## MnZnSi2O6 (C2/c)
r2SCANh results
cell volume per atom: 11.4 Å³ per atom

## Y3Sc2Ge3 (P63/mcm), (0001) surface
DFT-r2SCAN results
remark: on (0001), nearest to Sc
EFS(CH4 dissociation, adjacent fragments, r²SCAN): -1.12 eV

## AlIr3Y3(041) slab (Cmcm)
DFT-r2SCAN results
surface energy σ: 1.47 J m⁻²

## Na2AgAlP2 (Cmce)
r2SCAN+rVV10 results
bulk elastic modulus: 51 GPa

## Zr3ScN (Pm-3m)
PBEsol, harmonic results
PBEsol frequency of the lowest zone-center optical mode (imaginary given as negative): 150 cm^-1
highest Γ-point phonon frequency without LO-TO splitting (PBEsol): 496 cm^-1
lowest phonon frequency at cell-doubling q-points (PBEsol, negative if imaginary): -35 cm^-1
PBEsol minimum phonon frequency ω_min (negative if imaginary, otherwise set to 0): -35 cm^-1
PBEsol highest phonon frequency ω_max: 516 cm^-1

## Ga2MgSiAs4 (I-42m)
r2SCANh results
calculated band gap Eg: 1.69 eV

## 1T-CoTe2
r2SCAN+rVV10 results
crystallographic density Dx: 7.72 g/cm³
energy relative to competing phases: 22 meV atom⁻¹
atomisation energy per atom: 3.47 eV atom⁻¹
electronic DOS g(EF): 0.45 per eV per atom
measured: CoTe2 (marcasite, Pnnm): density = 8 g/cm³ (from X-ray cell), cohesive energy = 3.1 eV per atom (atomization enthalpy at 298 K, emf cell)

## Sc2BiO2(001) slab (I4/mmm)
DFT-r2SCAN results
remark: on (001), next to Bi and Sc
r2SCAN activation energy for dissociation of adsorbed H2: 0.69 eV
activation barrier Ea for dissociative adsorption of H2(g) calculated with the r2SCAN functional: 0.593 eV
TS energy for H2 bond scission calculated with the r2SCAN meta-GGA: 0.59 eV

## Zn2Ni5Si(001) slab (I4/mmm), spin polarisation off
DFT-r2SCAN results
electron work function: 4.12 eV

## AlNaSe2 (I4/mcm)
r2SCAN+rVV10 results
degree of elongation of the equilibrium particle shape: 2.75
flatness of the crystal's equilibrium form: 1
area fraction of the dominant facet family in the Wulff shape: 35 %
average surface energy γ_avg of the Wulff particle: 0.38 J m⁻²
formation energy of a 5 nm nanoparticle: -1.130 eV atom⁻¹
sphericity of the Wulff shape: 0.85

## PdLi2Sb(111) slab (F-43m)
DFT-r2SCAN results
r2SCAN E_ads(H2O, molecular): -0.65 eV

## LaSrN4 (C2)
DFT-r2SCAN results
modulus of rigidity (G): 40 GPa
Young's modulus (Y): 104 GPa

## AgZnInSe3 (Cm)
a search for surface states (r2SCAN) results
remark: may differ on a face or cut of like energy
calculated in-gap extent of unoccupied surface states below the bulk CBM: 0.00 eV
calculated energy by which filled surface states extend into the bandgap: 0.00 eV
calculated energy range of the band gap covered by surface states: 0.00 eV

## SiSe2 (P2_1/c), Cr_Si center
the study of a defect (r2SCAN+rVV10, along one configuration coordinate) results
defect luminescence FWHM at 300 K: 0.35 eV
Huang–Rhys parameter S of the defect center: 13.4

## CuGa3P2Se2 (P-4m2)
DFT-r2SCAN results
formation energy from the elements: -0.54 eV atom⁻¹

## monoclinic tridymite (SiO2) (Cc), N_i center
DFT-r2SCAN results
remark: with one O atom pushed out of its site
partial atomic volume of a single added N atom: 7.6 Å3